Simulation summary

r2SCAN predicts that SnBaNa₂S₄ (I4̄2d) (remark: without LO-TO splitting) has a top zone-centre optical mode of 363 cm⁻¹.

r2SCAN+rVV10 predicts that Sn₂TeSe (R3m) has a magnetic moment of 0.0 Bohr magnetons per atom.

r2SCAN+rVV10 predicts that NaAlP2S6 (P-31c) has a ρ of 2.43 g/cm³, an energy relative to competing phases of 19 meV/atom and a cohesion energy of 3.80 eV atom⁻¹.

r2SCAN+rVV10 predicts that Li₄NaSb₄ (Immm) has a formation energy of -0.5 eV atom⁻¹.

r2SCAN+D4 predicts that NbS₂Br₂ (C2/m) has a ρ of 4.25 g/cm³ and an energy relative to competing phases of -48 meV/atom.

r2SCAN+rVV10, with polar phonons by Feynman's polaron predicts that Mg₃SbBr₃ (Pm3̄m) has a mp* (large electron polaron) of 0.409 m_0 and a hole large-polaron effective mass of 1.245 m_0.

r2SCAN gives Na2Nb3O6 (P-62m) a ρ of 5.28 g/cm³, an energy relative to competing phases of 29 meV/atom, a cohesion energy of 6.05 eV atom⁻¹ and an electronic DOS g(EF) of 0.19 per eV per atom.

r2SCAN gives Al₆BeNi₄Li₃ (R3̄m) a ρ of 4.25 g/cm³, a cohesion energy of 3.92 eV atom⁻¹ and an electronic DOS g(EF) of 0.286 per eV per atom.

r2SCAN gives FeLi₄O₅ (I4/m) a largest local moment of 2.61 μB and a magnetisation μ0M of 0.29 T.

r2SCAN predicts that ScAsTe (P4/nmm) has a ρ(300 K) for 8 nm × 8 nm wire from r2SCAN of 51.8 μΩ cm.

r2SCAN, quasi-harmonic to first order predicts that BaSiF₆ (R3̄m) has a mean linear thermal expansion coefficient at 300 K from r2SCAN of 18.9 10⁻⁶/K and a mode-averaged Grüneisen parameter at 300 K calculated with the r²SCAN functional of 1.38.

r2SCAN+rVV10 gives GaAgCs₂F₆ (C2/m) an average volume per atom of 17 Å3/atom.

r2SCAN predicts that NbGa₂SbO₈ (P2) has a ρ of 6.31 g/cm³, an energy relative to competing phases of 10 meV/atom and a cohesion energy of 5.29 eV atom⁻¹.

GW (G0W0 from r2SCAN) predicts that Sr₃SiI₂ (Immm) has a calculated bandgap of 0.8 eV.

r2SCAN predicts that Zr₄Ca₃BaO₁₂ (R3) has an optical dielectric constant of 4.30, a lowest zone-center optical phonon frequency of 103 cm⁻¹, a highest zone-centre phonon wavenumber with the longitudinal-optical (LO) correction of 756 cm⁻¹ and a mean infrared-active phonon frequency of 177 cm⁻¹.

r2SCAN predicts that Tl₃BrCl₂ (P3̄m1) has a ρ of 7.15 g/cm³, an energy relative to competing phases of 7 meV/atom and a cohesion energy of 2.80 eV atom⁻¹.